Simulation summary

| compound | space group | theory | electronic DOS in a window of about ±0.4 eV centered on the Fermi energy [states/eV per atom] |
|---|---|---|---|
| MgPtAs | F-43m | HSE06 | 0.378 |